Within RPBE//rev-vdW-DF2, loss of one F atom from adsorbed Al(C2H5)F2 to the surface, forming Al(C2H5)F* and F*, on Al-terminated Ni2Al3(10-11) is found to have a forward barrier E_a,fwd, referenced to the adsorbed reactant of 0.44 eV and an apparent activation energy relative to the gas-phase reactant of -1.30 eV.
Within r2SCAN, oxygen vacancy (V_O) in the vicinity of the Al2SiO5/GaN(0001) interface (1.5 Å into the amorphous Al2SiO5 from interface 2, the N face, (000-1), of GaN against Al2SiO5, at a site bonded to 2 Al + 1 Si) (remark: one site in one model; one charge is only metastable; the defect moves or rebonds away from this site; its rebonding leaves an atom further out short of a bond; a lower structure may be missing; the same calculation in HSE06 missed its lab check) is found to have an E_t − E_v (+2/+1), GaN of 3.81 eV and an E_t − E_v (+2/0), GaN of 2.70 eV.
Within RPBE-D3//r2SCAN+rVV10, HCOOH adsorbed on hydroxylated monoclinic HfO2(001), with 7.6 bridging OH per nm² (coverage 0.95 per nm², reacted: split into CHO2 (on Hf) and H (on O), 1 O-H bond opened) (remark: not checked against measurements; other products may be lower) is found to have an adsorption energy of the reacted state relative to the gas-phase molecule (negative if exothermic) of -1.18 eV.
Within HISS, the Sc–C complex (Sc_Si–C_i) in 4H-SiC (on the quasi-cubic site of Si, net spin 0 μB at charge -1 and 1 μB at charge -2) (remark: such barriers missed their lab check, and real ones can be far lower) is found to have a classical e⁻ capture barrier (CCD curve crossing, q_initial = -1) of 0.01 eV and a ΔE_b for e⁻ capture (Marcus), initial charge state -1 of 0.00 eV.
Within RPBE at r2SCAN's lattice, P on Ge's site in α-quartz GeO2 [P3121] (charge +1, C2 symmetry, local vibrational mode: the 3rd highest of 9) (remark: its lab check passed, but had no case like this) is found to have a harmonic vibrational wavenumber of 1016 cm⁻¹.
silver at the Σ5 (310)[001] symmetric tilt grain boundary in fcc iridium (substituting for Ir 0.6 Å from the boundary plane, one solute atom per 0.94 nm²) was studied in r2SCAN (remark: this method missed its lab check), where its solute binding energy relative to a substitutional site in bulk Ir, negative if bound equals -0.31 eV.
Si on Ga's site next to interstitial H in zinc-blende GaAs [F-43m] (charge +1, spin 1/2, about C3v symmetry, nucleus: As with 4 Ga at 2.43 to 2.46 Å, 3.66 Å from the atom with the most spin, mean of 3 alike) was studied in HSE06 (remark: this charge is never the stable one), where its C_Q(⁷⁵As) equals -7.43 MHz, its η equals 0.22, its Voronoi atomic spin population ρ equals 0.021 electrons, its atomic s spin population ρ_s (PAW sphere) equals 0.002 electrons, its p-projected spin magnetization within the atom's PAW sphere equals 0.009 electrons and its integrated d spin density inside the atomic PAW sphere equals 0.001 electrons.
Al at the coincidence interface of Cu(111) with β-Si3N4(0001) (one solute atom per 0.50 nm², matched at 9:1 surface cells, rotated by 0°, Si3N4 strained by -0.3% and -0.3%) was studied in PBEsol (remark: the same calculation in r2SCAN missed its lab check; an idealized interface, with no sites tried inside the Si3N4; the fracture surfaces are metastable; the conductor would break within itself first; holds only for this coverage, as the guest rebuilds the face; includes a transfer of charge that parted faces wouldn't have), where its Rice-Wang change in work of separation per solute atom, solute on the Si3N4 fracture surface (negative if embrittling) equals -1.18 eV.
the first intermediate in the aqueous cleavage of the Al-P bond of Al(OH)2(H2O)-PH2 (a cluster model of AlP) by HCl (3 further explicit waters, etchant at 1 mol/L, its parts already together, a path on which the metal first binds the new group; at this point: with the bond whole and a new group other than water on the metal) was studied in B3LYP-D4/C-PCM, where its Al-P bond distance (bond to the leaving group) equals 2.355 Å, its length of the new Al-Cl bond equals 2.193 Å and its angle θ between the newly formed bond and the bond to the leaving group (LG) equals 108 degrees.
Within r2SCAN, a Ga atom (bonded to 5 O at 1.81 to 2.07 Å) in amorphous Ga-Zn mixed oxide with a molar Ga-to-Zn ratio of 1:1 (defect-free, quenched sample 4) (remark: such values missed their lab check; a learned potential made the glass) is found to have a gallium-71 quadrupolar coupling C_Q of -17.2 MHz and a quadrupole asymmetry parameter η of 0.04.
Antimony impurity atoms dissolved in AuAl2 [Fm-3m, no. 225] (rich limits set by the pure elements or spontaneous vacancies, ignoring other compounds) was studied in PBEsol on r2SCAN geometries (remark: the same calculation in r2SCAN missed its lab check), where its activation energy for Al-vacancy-mediated diffusion at equilibrium under Au-rich conditions, referenced to the most stable site equals 1.78 eV and its equilibrium activation energy for diffusion by the Al vacancy mechanism, relative to its most stable site (Al-rich limit) equals 3.00 eV.
Within BEEF-vdW on rev-vdW-DF2 geometries, an ordered monolayer of the sulfonic acid C10H5F17O3S (R-SO3H → RSO3* + ½ H2, R = 1H,1H,2H,2H-perfluorodecyl) on pristine (110) facet of Ta (3.72 molecules per nm², 2 per cell) (remark: not checked against measurements) is found to have a SAM formation energy per molecule vs the unfunctionalized surface and gas-phase precursor (negative if exothermic) of -3.06 eV and a work function of the bare surface of 5.01 eV.
Within a mean-field microkinetic model on optB88-vdW//rev-vdW-DF2 (worse than guessing on published processes), thermal ALD of TiSi2 on Si-terminated C49-TiSi2(021) (axes a < c < b) from Ti(N(CH3)2)2Cl2, then SiH2Cl2 (doses: 10 Pa for 2 s then 100 Pa for 10 s, with 5 s purges) (remark: this model missed its lab check; growth from the precursor alone may be false; the model has no sink for the precursor's carbon, so any that stays limits growth; some by-products' volatility is assumed; no growth of TiSi2, with solid Si3N4 favoured; that may be false, as this functional puts deposition too far uphill; the precursor alone deposits more if its residues can form a compound; not yet steady) is found to have a net growth per cycle (GPC) of Si at 300 °C of 0.070 atoms/nm² and a net growth per cycle (GPC) of Ti at 300 °C of 0.035 atoms/nm².
The Cl–Nb complex (Cl_O–Nb_Zr) in monoclinic ZrO2 [P21/c, no. 14] (charge -1, spin 1/2, on the O site with 3 Zr at a mean 2.09 Å, about C1 symmetry, nucleus: Zr with 7 O at 2.06 to 2.30 Å, 3.4 Å from the atom with the most spin) was studied in DD-PBE0 on HSE06 geometries (remark: hardly checked against measurements for such a metal; the isotropic part is numerically unsure by about 3 MHz; the isotropic part lacks core polarization), where its ⁹¹Zr Fermi contact term A_iso equals -5.65 MHz.
H2O2(aq) + In(OH)2(OInF2(H2O))(H2O)(aq) → InF2(OOH)(H2O)(aq) + In(OH)3(H2O)(aq) (undissociated molecules at 1 mol/L in pure water, no explicit solvent) was studied in LC-ωPBE-D3(BJ)/SMD//B3LYP-D4 (remark: checked against only a few measurements), where its reaction free energy at 25 °C equals 58.6 kJ mol⁻¹.
a single Ir interstitial in silicon-rich amorphous SiN:H with 13% H content (charge +3, mean over cells' lowest sites) was studied in r2SCAN (remark: the glass is a bond-switching model), where its total magnetic moment equals 0.0 μ_B.